r²SCAN predicts that Rb2CoO3 (space group Cmce) has a net spin moment of 0.0 μ_B/atom.
r²SCAN predicts that Al₅CaP₃ (space group Pm) has a ΔHf of -0.4 eV atom⁻¹.